Calculated properties

1. Ru (P63/mmc), ordered alloy formed by replacing 1 out of every 16 Ru atoms with V, neutral Ru15V cell of symmetry P-6m2, in tension along [0001], other stresses relaxed: r²SCAN relative change in volume ΔV/V0 under 10.5% tensile strain 6.5 %, relative change in volume ΔV/V0 under 11.1% tensile strain 6.9 %, relative change in volume ΔV/V0 under 12.5% tensile strain 7.6 %, relative change in volume ΔV/V0 under 15% tensile strain 8.7 %